{"formula": "monoclinic HfZrI4Cl2", "sg": "C2, monoclinic", "xc": "rev-vdW-DF2", "mean atomic volume [Å³ per atom]": 34.5}
{"formula": "rhombohedral TaNb2WC4", "sg": "R3m, rhombohedral", "xc": "PET-OMat-S (machine-learned potential)", "mean atomic volume [Å³ per atom]": 11.1}
{"formula": "tetragonal LiSbO2", "sg": "P4/nmm, tetragonal", "xc": "r2SCAN", "mean atomic volume [Å³ per atom]": 13.2}
{"formula": "monoclinic Ni3CuSn3", "sg": "Cm, monoclinic", "xc": "r²SCAN+rVV10", "mean atomic volume [Å³ per atom]": 16.1}
{"formula": "HfZrVTeSe5", "sg": "P1", "xc": "r²SCAN+D3(BJ)", "mean atomic volume [Å³ per atom]": 24.7}
{"formula": "tetragonal Zr6C2N", "sg": "P4_2/mnm, tetragonal", "xc": "r2SCAN", "mean atomic volume [Å³ per atom]": 16.8}
{"formula": "Zr4ZnIn", "sg": "C2/m", "xc": "MACE-MPA-0 (machine-learned potential)", "mean atomic volume [Å³ per atom]": 21.5}
{"formula": "orthorhombic MnTeMoO6", "sg": "P2_12_12, orthorhombic", "xc": "r²SCAN+rVV10", "remark": "not the ground state", "mean atomic volume [Å³ per atom]": 13.2}